DFT results

According to PBEsol, the CaYTeSe(11$\bar{2}$0) surface [R3m] (4.2 Å film) has an electronic DOS in a window of about ±0.2 eV centered on the Fermi energy of 0.869 states/eV per atom.
According to r2SCAN, the (10-10) surface of Zr3CoNi2Al3 [P-62m] (11.7 Å film) has an electronic DOS in a window of about ±0.2 eV centered on the Fermi energy of 0.727 states/eV per atom.
According to vdW-DF-cx, CaPtCuGa$_{2}$ [I$\bar{4}$m2] has an electronic DOS in a window of about ±0.2 eV centered on the Fermi energy of 0.489 states/eV per atom.
According to LDA, Ir3Co4 [R-3m] has an electronic DOS in a window of about ±0.2 eV centered on the Fermi energy of 1.323 states/eV per atom, a DOS spin polarization near E$_{F}$ of -20.48 % and a highest spin moment of any atom of 1.586 μB.
At the r2SCAN level, the TaSiC$_{2}$(010) surface [Cm] (6.5 Å film) (remark: doubtful) shows an electronic DOS in a window of about ±0.2 eV centered on the Fermi energy of 0.130 states/eV per atom.
At the HSE06 level, the NbAu$_{2}$(10$\bar{1}$0) surface [P6/mmm] (4.0 Å film) shows an electronic DOS in a window of about ±0.2 eV centered on the Fermi energy of 1.036 states/eV per atom.
At the PBEsol level, CoPtNiAl [R3m] shows an electronic DOS in a window of about ±0.2 eV centered on the Fermi energy of 1.155 states/eV per atom, an average v$_{F}$ of 2.428 10⁵ m/s, a DOS spin polarization near E$_{F}$ of -46.13 %, a shear modulus (VRH average) of 85.46 GPa, an isotropic Young's modulus in the Voigt–Reuss–Hill (VRH) scheme of 224.1 GPa and an elastic tensor component C$_{11}$ of 320.0 GPa.
At the PBEsol level, the MgLaPt$_{2}$Al$_{2}$(11$\bar{2}$0) surface [P$\bar{3}$m1] (8.8 Å film) shows an electronic DOS in a window of about ±0.2 eV centered on the Fermi energy of 0.580 states/eV per atom.
According to r²SCAN+D4+SOC, the Bi$_{5}$Se$_{8}$(001) surface [F$\bar{4}$3m] (11.9 Å film) has an electronic DOS in a window of about ±0.2 eV centered on the Fermi energy of 0.393 states/eV per atom.
At the r2SCAN level, the PdNiSn$_{4}$(101) surface [P4/mmm] (11.0 Å film) shows an electronic DOS in a window of about ±0.2 eV centered on the Fermi energy of 0.476 states/eV per atom.
According to r²SCAN+rVV10, the MoCo$_{3}$(100) surface [Pmmn] (4.0 Å film) (remark: doubtful) has an electronic DOS in a window of about ±0.2 eV centered on the Fermi energy of 0.923 states/eV per atom, a DOS spin polarization near E$_{F}$ of -10.19 % and a highest spin moment of any atom of 1.435 μB.
According to r2SCAN, the Hf$_{4}$ZrCu(101) surface [P4/mmm] (12.1 Å film) has an electronic DOS in a window of about ±0.2 eV centered on the Fermi energy of 0.901 states/eV per atom.
At the TASK level, the (110) surface of YScRuAg [P4mm] (4.7 Å film) shows an electronic DOS in a window of about ±0.2 eV centered on the Fermi energy of 0.629 states/eV per atom.
According to rVV10, the dizirconium silicide(100) surface [I4/mmm] (9.7 Å film) has an electronic DOS in a window of about ±0.2 eV centered on the Fermi energy of 1.058 states/eV per atom.
According to PBEsol, the LaVOSe$_{2}$(010) surface [C2/m] (7.8 Å film) has an electronic DOS in a window of about ±0.2 eV centered on the Fermi energy of 0.440 states/eV per atom, a DOS spin polarization near E$_{F}$ of 97.95 % and a highest spin moment of any atom of 1.880 μB.
At the PBEsol level, the YPt$_{2}$Ge(110) surface [Pnma] (7.6 Å film) shows an electronic DOS in a window of about ±0.2 eV centered on the Fermi energy of 0.494 states/eV per atom.
According to rev-vdW-DF2, the Sr$_{2}$InSn(100) surface [P2$_{1}$/m] (18.7 Å film) has an electronic DOS in a window of about ±0.2 eV centered on the Fermi energy of 0.604 states/eV per atom.
According to HISS, Ba$_{2}$PdGe [R3m] has an electronic DOS in a window of about ±0.2 eV centered on the Fermi energy of 0.419 states/eV per atom and an average v$_{F}$ of 4.235 10⁵ m/s.
At the HSE06 level, the Co$_{6}$GaAl$_{5}$(010) surface [Cmmm] (12.0 Å film) shows an electronic DOS in a window of about ±0.2 eV centered on the Fermi energy of 0.278 states/eV per atom.
At the LDA level, LaCu2SnSb [P4/nmm] shows an electronic DOS in a window of about ±0.2 eV centered on the Fermi energy of 0.153 states/eV per atom.
At the r2SCAN level, ZrRhCuSi$_{2}$ [I$\bar{4}$m2] shows an electronic DOS in a window of about ±0.2 eV centered on the Fermi energy of 0.468 states/eV per atom.
At the LDA level, the CaNiSi$_{3}$(100) surface [I4mm] (4.0 Å film) (remark: doubtful) shows an electronic DOS in a window of about ±0.2 eV centered on the Fermi energy of 0.604 states/eV per atom.
At the PBEsol level, the ScTeSe(010) surface [Cmcm] (21.7 Å film) (remark: doubtful) shows an electronic DOS in a window of about ±0.2 eV centered on the Fermi energy of 0.547 states/eV per atom.
At the r2SCAN level, a (0001) film of La2Pd6P (about 11 Å thick (on the ordered crystal's own axes)) shows an electronic DOS in a window of about ±0.2 eV centered on the Fermi energy of 0.407 states/eV per atom.